Simulation summary

SrTaNO2 (#26), under uniaxial strain of +2% in the [010] direction; TPSS; onset of strong absorption (10 per μm): 2.767 eV; reflectance at 589 nm: 22.11 %; refractive index at 589 nm: 2.741; extinction coefficient at 589 nm: 0.284; refractive index at 193 nm: 1.707; extinction coefficient at 193 nm: 1.159